DFT results

Task: estimate the r2SCAN+D3(BJ)-ATM result for ZrHf2O6 (space group Cm).
Answer: hole conductivity effective mass (directional harmonic mean) 2.620 mₑ

Q: What does PBEsol+D4 give for AuLiCuPSe4 (space group I-4)?
A: The hole conductivity effective mass (directional harmonic mean) is 0.236 mₑ and the highest Γ-point phonon frequency of the simulation cell is 400.5 1/cm.

Task: estimate the DFT-PBEsol result for Ag3InGa2O6 (space group C2/m) (remark: doubtful).
Answer: hole conductivity effective mass (directional harmonic mean) 0.676 mₑ

Task: estimate the DFT (LDA) result for YBiOS2 (space group Ima2).
Answer: hole conductivity effective mass (directional harmonic mean) 1.369 mₑ

Task: estimate the rVV10 result for Mg2MnI6 (space group C2/m) (remark: doubtful).
Answer: hole conductivity effective mass (directional harmonic mean) 1.528 mₑ

Q: What does vdW-DF2 give for CaTc2O8 (space group P-3m1) (remark: doubtful)?
A: The hole conductivity effective mass (directional harmonic mean) is 3.998 mₑ.

Task: estimate the DFT (LDA) result for SbOCl2Br (space group C2/m) (remark: doubtful).
Answer: hole conductivity effective mass (directional harmonic mean) 1.959 mₑ

Task: estimate the LAK result for PbCd3Se4 (space group I-42m).
Answer: hole conductivity effective mass (directional harmonic mean) 0.911 mₑ

Task: estimate the HLE16 result for Sc2ZnHfO6 (space group R3) (remark: doubtful).
Answer: hole conductivity effective mass (directional harmonic mean) 2.839 mₑ

Q: What does DFT-r2SCAN give for Au3TaS4 (space group P-43m)?
A: The hole conductivity effective mass (directional harmonic mean) is 0.515 mₑ, the GH is 18.54 GPa, the Hill-averaged Young's modulus is 47.69 GPa, the C11 is 76.48 GPa and the C12 is 17.55 GPa.

Task: estimate the DFT-PBEsol result for YLiO2 (space group P6_3/mmc).
Answer: hole conductivity effective mass (directional harmonic mean) 1.320 mₑ, C11 190.8 GPa, C12 62.25 GPa, C13 48.10 GPa and C33 226.0 GPa

Q: What does mBJ give for Y2SnSe4 (space group C2/m)?
A: The hole conductivity effective mass (directional harmonic mean) is 0.560 mₑ.